HSE06 hybrid DFT run on N vacancy in a stack of monoclinic HfO2(010) between TiN(001) electrodes with 3.7 more O per nm², 6-fold Ti-coordinated site in the electrode, 4.2 Å from interface 1, 9.4×10¹³ cm⁻² (remark: one site in one model; includes a wider rearrangement of the stack; only its sign was checked against measurements) finished: shift of the electron barrier (positive if the effective work function rises) = 0.15 eV